First-principles data

hybrid DFT (HSE06) run on Bi4La2O9 [C2] finished: theoretical band gap = 2.46 eV
DFT (r2SCAN) run on BaHf14La6N21 [P-3] finished: theoretical band gap = 0.00 eV